| compound | symmetry | system | experimental value | method | remark | result |
|---|---|---|---|---|---|---|
| monoclinic CN3Ta4(001) slab | C2, No. 5 | - | - | r2SCAN meta-GGA | - | vacuum work function 3.77 eV |
| monoclinic Fe2La3Sb6 | P2/c, No. 13 | - | - | r2SCAN meta-GGA | - | formation energy from the elements -0.81 eV/atom |
| orthorhombic B4ScW3 | Amm2, No. 38 | - | - | DFT (PBEsol) | - | atomic volume 10.5 Å3/atom |
| trigonal GdN72W3 | P3, No. 143 | - | - | r2SCAN+rVV10 | the magnetic order is undecided | highest magnetic moment on any atom 6.84 μB; magnetization 0.10 T; energy change from FM to the most stable non-FM ordering 0.0 meV per magnetic atom |
| cubic lithium pertechnetate | F-43m, No. 216 | - | - | HSEsol | - | magnetization M 0.00 Bohr magnetons per atom |
| monoclinic Al2Ir3Li2Os3Sn3Ta5 | C2, No. 5 | - | - | r2SCAN meta-GGA | - | calculated bandgap energy 0.71 eV |
| GeSi4H2 | P3m1 | - | - | HSE06 hybrid DFT | - | calculated Eg^dir 1.41 eV; calculated electronic band gap Eg with SOC included 0.95 eV |
| monoclinic C5CaThY2 | P2/m, No. 10 | - | - | r2SCAN meta-GGA | - | magnetization M 0.00 Bohr magnetons per atom |
| Nb2VS4 | Pnnm | (130) surface | - | r2SCAN meta-GGA | - | surface energy per unit area 1.21 J/m² |
| orthorhombic As2Hf2O9 | Cmce, No. 64 | neutral oxygen vacancy | - | r2SCAN meta-GGA | - | M_tot(with vacancy) − M_tot(pristine) 0.00 μB |
| hexagonal CoSi4Y3 | P-62c, No. 190 | - | - | r2SCAN meta-GGA | - | formation energy from the elements -0.66 eV/atom |
| orthorhombic strontium plumbate | Pnma, No. 62 | - | - | r2SCAN meta-GGA | - | magnetization M 0.00 Bohr magnetons per atom |
| Ti4W6O25 | I-4 | - | - | r2SCAN+U | - | formation energy from the elements -2.52 eV/atom |
| cubic MnRu2Ta | Fm-3m, No. 225 | - | - | r2SCAN meta-GGA | - | magnetization M 0.00 Bohr magnetons per atom |
| rhombohedral Be2CaTe2 | R-3m, No. 166 | - | - | r2SCAN+rVV10 | - | ρ 4.42 g/cm^3; energy above the convex hull of competing phases 452 meV/atom; atomization energy per atom 3.50 eV/atom; density of states at the Fermi level 0.07 per eV per atom |
| Sr2FeWO6 | P21/c | (11-2) surface | - | r2SCAN meta-GGA | - | vacuum work function 3.65 eV |
| tetragonal Ag8B8EuHg15Se32 | P-4, No. 81 | - | - | r2SCAN+rVV10 | - | magnetization M 0.00 Bohr magnetons per atom |
| trigonal C2NaZr6(0001) slab | P-3m1, No. 164 | - | - | r2SCAN meta-GGA | - | vacuum work function 3.20 eV |
| PtSbAs | Pnma | - | - | DFT-LDA | - | ρ 10.21 g/cm^3; energy above the convex hull of competing phases 161 meV/atom; density of states at the Fermi level 0.25 per eV per atom |
| In12Ga11Si2P23 | Pm | - | - | r2SCAN meta-GGA | - | atomic volume 22.9 Å3/atom |
| orthorhombic O9Si4Sr | Ama2, No. 40 | - | - | HSE06 hybrid DFT | - | calculated bandgap energy 6.51 eV |
| tetragonal CeO4Ra2 | I4/mmm, No. 139 | start: r²SCAN | - | G0W0@r2SCAN | - | min. Eg^dir (G0W0, r2SCAN start) 4.53 eV; difference between the direct and fundamental band gaps (G0W0 from r2SCAN) 0.00 eV |
| orthorhombic Al4CoRa(001) slab | Pmma, No. 51 | NM calculation | - | r2SCAN meta-GGA | - | surface energy per unit area 0.63 J/m² |
| monoclinic Be2CaO10Si2Y2 | P21/c, No. 14 | - | - | HSE06 hybrid DFT | - | calculated bandgap energy 6.68 eV |
| LiCr4N5 | R-3m | - | - | r2SCAN meta-GGA | - | magnetization M 0.00 Bohr magnetons per atom |
| cubic Hf3NW3(311) slab | Fd-3m, No. 227 | - | - | r2SCAN meta-GGA | - | surface energy per unit area 2.81 J/m² |
| LiMg14Ni4TcO20 | P21/m | - | - | r2SCAN+U | the magnetic order is undecided | magnetization M 0.05 Bohr magnetons per atom |
| rhombohedral In10MgS8Se8 | R-3m, No. 166 | - | - | r2SCAN+rVV10 | - | formation energy from the elements -0.77 eV/atom |
| hexagonal hafnium nitride | P63/mmc, No. 194 | - | HfN (NaCl type, Fm-3m): formation enthalpy = -369.4 kJ/mol | DFT (PBEsol) | - | formation energy from the elements -1.76 eV/atom |
| hexagonal IMgY4 | P-6m2, No. 187 | - | - | r2SCAN meta-GGA | - | highest magnetic moment on any atom 0.13 μB; magnetization 0.04 T; abs((N_↑ − N_↓)/(N_↑ + N_↓)) at EF 9 %; energy change from FM to the most stable non-FM ordering 25 meV per magnetic atom |
| rock-salt ZnO | Fm-3m | - | ZnO (hexagonal, P63mc): formation enthalpy = -83.36 kcal/mol (298 K) | r2SCAN meta-GGA | - | formation energy from the elements -1.53 eV/atom |
| orthorhombic HfO6Pb2 | Pbcn, No. 60 | - | - | r2SCAN meta-GGA | - | shear modulus G 59 GPa; tensile modulus 156 GPa |